First-principles data

With r2SCAN+D3(BJ)-ATM, we obtain for La2Y2TeSe3At4 (Cm) a formation energy of -1.90 eV/atom. With MS1, we obtain for Ca2PbS3 (P-3m1) a formation energy of -1.69 eV/atom. Calculations on La2PdIrMg4 (Amm2) with r2SCAN+SOC (remark: doubtful: it includes the strain energy of another functional's geometry) yield a formation energy of -0.51 eV/atom. Calculations on Fe5Pb (P-3m1) with optB88-vdW yield a formation energy of 0.25 eV/atom.